trigonal GeO8SrV2 in P-3; DFT-r2SCAN; electron mass m* in the basal (ab) plane 3.6 m_e; electron mass parallel to the c-axis 5.3 m_e
orthorhombic PaPdS3Tl in Cmcm; r2SCAN+rVV10; electron effective mass me* along the a direction 3.0 m_e; b-axis electron effective mass 9.4 m_e; electron mass parallel to the c-axis 46 m_e
orthorhombic CaP14Zn in Pnma; DFT-r2SCAN; b-axis electron effective mass 0.58 m_e; electron mass parallel to the c-axis 0.84 m_e; electron effective mass me* along the a direction 3.3 m_e
triclinic C16H15NO3S in P-1; r2SCAN+rVV10; electron effective mass in a direction tilted 6 degrees from the a axis 9.3 m_e; electron effective mass at 13° from [01−1] 30 m_e